DFT results

Within MACE-MPA-0 (machine-learned potential), a neutral oxygen vacancy in cubic AlOSr$_{3}$ (Pm$\bar{3}$m) (40-atom cell, from the pure elements) is found to have a formation energy E$_{f}$ of 6.23 eV.
Within optB88-vdW, a neutral hafnium-on-potassium antisite defect in cubic HfK$_{2}$O$_{6}$Po (Fm$\bar{3}$m) (30-atom cell, from the pure elements) (remark: doubtful: it includes the strain energy of another functional's geometry) is found to have a formation energy E$_{f}$ of -4.16 eV.
A neutral Sn vacancy (3-fold site) in KNaSn2Cl6 (R3) (30-atom cell, from the pure elements) was studied in r²SCAN+D3(BJ)-ATM, where its formation energy E$_{f}$ equals 1.27 eV.
Within HSE, a neutral tellurium vacancy (site 5 of 10) in triclinic HfPd$_{3}$Te$_{10}$V (P1) (30-atom cell, from the pure elements) (remark: doubtful: it includes the strain energy of another functional's geometry) is found to have a formation energy E$_{f}$ of 1.37 eV.
A neutral oxygen vacancy (3-fold site) in monoclinic ClFeO$_{2}$Sr (C2/m) (30-atom cell, from the pure elements) was studied in r²SCAN (remark: not the ground state), where its formation energy E$_{f}$ equals 3.51 eV.
A neutral chlorine vacancy in trigonal Cl$_{6}$KNiRh (P312) (27-atom cell, from the pure elements) was studied in WC (remark: doubtful: it includes the strain energy of another functional's geometry), where its formation energy E$_{f}$ equals 2.52 eV.
A neutral yttrium vacancy (8-fold site) in hexagonal Sb$_{3}$Y$_{5}$ (P6$_{3}$/mcm) (32-atom cell, Sb-rich) was studied in GGA-PBEsol, where its formation energy E$_{f}$ equals -0.38 eV.
A neutral Li interstitial in RbAg3CdC6N6 (P312) (34-atom cell, from the pure elements) was studied in GGA-PBEsol, where its formation energy E$_{f}$ equals -0.29 eV.
Within GGA-PBEsol, a neutral nickel-on-cobalt antisite defect (site 3 of 5) in orthorhombic Co$_{5}$Fe$_{5}$NiPt (Imm2) (24-atom cell, from the pure elements) is found to have a formation energy E$_{f}$ of 0.31 eV.
Within GGA-PBEsol, a neutral tin vacancy (8-fold site) in hexagonal Hf$_{5}$Sn$_{4}$ (P6$_{3}$/mcm) (36-atom cell, Hf-rich) is found to have a formation energy E$_{f}$ of -0.08 eV.
A neutral hydrogen interstitial defect in orthorhombic NTiZr$_{2}$ (Immm) (36-atom cell, from the pure elements) was studied in GGA-PBEsol, where its formation energy E$_{f}$ equals -0.89 eV.
A neutral Sn vacancy (site 2 of 5) in Sn5Ge9Si2 (Cm) (48-atom cell, from the pure elements) was studied in r²SCAN (remark: doubtful), where its formation energy E$_{f}$ equals 0.20 eV.
A neutral As vacancy (site 1 of 2) in YScAs2O8 (I-4m2) (36-atom cell, from the pure elements) was studied in PET-OMat-S (machine-learned potential), where its formation energy E$_{f}$ equals 11.84 eV.
A neutral hafnium vacancy in tetragonal C$_{3}$HfN$_{3}$Ti$_{5}$ (P4mm) (48-atom cell, from the pure elements) was studied in WC (remark: doubtful: it includes the strain energy of another functional's geometry), where its formation energy E$_{f}$ equals 6.67 eV.
Within r²SCAN, a neutral germanium vacancy (site 2 of 4) in rhombohedral Ge$_{4}$NiPt$_{3}$Ti$_{4}$ (R3m) (36-atom cell, from the pure elements) is found to have a formation energy E$_{f}$ of 4.15 eV.
A neutral Pt vacancy in Ti2Pt3Pd3 (P63/mmc) (48-atom cell, from the pure elements) was studied in HSE (remark: doubtful: it includes the strain energy of another functional's geometry), where its formation energy E$_{f}$ equals 2.89 eV.